Calculated properties

Within r2SCAN+rVV10, silver chromium telluride (AgCr2Te4) [Fd-3m, No. 227] is found to have a mean atoms-in-molecules (AIM) charge on Ag of 0.12 e, a mean atoms-in-molecules (AIM) charge on Cr of 0.98 e and a mean atoms-in-molecules (AIM) charge on Te of -0.52 e.